formula; symmetry; system; method; remark; result
TaRu3; -; (0001) surface slab, ca. 9 Å thick; BLYP; -; average DOS within approximately ±0.2 eV of the Fermi level 0.897 states/eV per atom
Nb2V3Al; R-3m; -; PET-MAD-S 1.6 (machine-learned potential); -; "G_VRH 51.99 GPa; modulus of elasticity (Hill average) 139.0 GPa; stiffness matrix element C11 191.7 GPa; stiffness matrix element C12 124.2 GPa; stiffness matrix element C13 94.80 GPa; stiffness matrix element C33 268.4 GPa"
Sn3Ge3Si4; Imm2; -; r2SCAN meta-GGA; -; avg. distance from Sn to its 4 NNs 2.595 angstrom
Sb6STe8; -; ultrathin sheet; HLE17; doubtful; ionisation energy 6.57 eV